Simulation summary

Calculations on Cd3(TeO3)2Cl2 (No. 12) with r²SCAN+rVV10 yield a computed band gap of 3.11 eV.
Calculations on La8RuRh2Pd intermetallic (No. 10) with DFT (r2SCAN) yield a computed band gap of 0.00 eV.
With hybrid DFT (HSE06), we obtain for Ba2Mg2Sb2O (P63/mmc) a computed band gap of 1.39 eV.
Calculations on Y2CrVO8 (yttrium chromium vanadium oxide) (No. 22) with GW (G0W0 from HSE06) yield a computed band gap of 2.62 eV.
With hybrid DFT (HSE06), we obtain for C24H32Cl2N8O2Pt (No. 2) a computed band gap of 3.49 eV.
Calculations on Hf3NiIr2Al3 (P-62m) with DFT (r2SCAN) yield a computed band gap of 0.00 eV.
With hybrid DFT (HSE06), we obtain for Al2SbP (No. 115) a computed band gap of 1.23 eV.
Calculations on Ni3Pt3Sn2 (Pmmm) with DFT (r2SCAN) yield a computed band gap of 0.00 eV.
Calculations on RaGa2Sb2O7 (No. 155) with DFT (r2SCAN) yield a computed band gap of 3.72 eV.
With DFT (r2SCAN), we obtain for Be4B (beryllium boride) (No. 129) a computed band gap of 0.00 eV.
Calculations on Cd(VO)2(PO4)2 (No. 14) with hybrid DFT (HSE06) yield a computed band gap of 3.55 eV.
Calculations on ZrRuSn intermetallic (No. 129) with DFT (r2SCAN) yield a computed band gap of 0.00 eV.